First-principles data

| formula | symmetry | system | method | remark | result |
|---|---|---|---|---|---|
| YAl4N5 | R-3m | - | PET-MAD-S 1.6 (machine-learned potential) | - | ΔEf -1.40 eV/atom |
| NbPtNi intermetallic | Imm2 | - | DFT-PBEsol | - | D_calc 13.55 g/cc; mean nearest-neighbor separation 2.672 Å; lattice parameter along the a axis 2.767 Å; unit cell dimension b 3.747 Å; length of lattice vector c 8.197 Å; average of the 12 shortest interatomic distances from the Nb site 2.718 Å |
| lithium tantalum niobium oxide Li2TaNbO6 | R-3 | - | DFT-PBE | without LO-TO splitting | highest-frequency Γ mode without LO–TO splitting 873 cm-1 |
| SnO | - | sheet | DFT-PBE | - | CBM depth below vacuum 2.35 eV |